Crystal & System & Theory & Remark & q$_{Bader}$(ads) [e] & Work-function difference between the surface with and without the adsorbate [eV] & Highest harmonic vibrational frequency of the adsorbate [cm^-1] \\
\hline
Ir(hfac)(CO)2 adsorbed on Ir(111) precovered with 23.0 B per nm² & 1.61 nm² cell, hfac: hexafluoroacetylacetonate & rev-vdW-DF2 & the surface itself rearranges; the layer rearranges into a higher form than its reference, and a lower one may exist; the layer has a lower arrangement that the search missed; the search may have missed a lower arrangement of the layer & -2.42 & 0.09 & 2965 \\